CdHgZn2Se4 [P3m1], +6.75% shear strain between [11-20] and [1-100]
functional: r2SCAN
wavenumber of the lowest-lying optical phonon at the Brillouin zone centre (negative if imaginary): 19.89 cm-1

La4Pd3O8 (lanthanum palladium oxide) [I4/mmm, #139], (001) in-plane biaxial strain of +0.8%
functional: MACE-MPA-0 (machine-learned potential)
wavenumber of the lowest-lying optical phonon at the Brillouin zone centre (negative if imaginary): -26.83 cm-1